Formula & Space group & Method & Crystallographic density D$_x$ [g/cm^3] & Mean nearest-neighbour (NN) spacing [Å] & Average bond length from Fe to its 12 closest atoms [Å] & Average bond length from Co to its 12 closest atoms [Å] \\
\hline
FeCo$_2$Ge & P4/mmm & PBEsol & 9.029 & 2.452 & 2.563 & 2.563 \\